Formula & Space group & System & Functional & Largest lasting moment of a d shell in the paramagnet [μB] & Largest instantaneous moment of a d shell [μB] & Mass enhancement of the quasiparticles \\
\hline
Fe$_{6}$Ga$_{3}$Al$_{2}$V & Immm & - & PBEsol+DMFT & 0.502 & 1.752 & 1.613 \\
Mg$_{3}$RhGa$_{2}$ & Immm & +2% uniaxial strain along [100] & PBEsol+DMFT & 0.062 & 1.048 & 1.039 \\